dried a-SiO₂ with strained, exposed Si sites and 1.4 free OH/nm², reaction BuSH → SBu* + H* (by S-H scission, opening one of the surface's Si-O bonds; BuSH = butanethiol), 1.45 nm² cell
functional: HSE06-D3(BJ)//r2SCAN+rVV10
remark: r2SCAN+rVV10 missed its lab check on barriers; one patch of a glass that a learned potential made; the slab has a lower form
activation barrier (from the adsorbed state): 0.51 eV
transition-state energy (relative to the separated reactants): -0.76 eV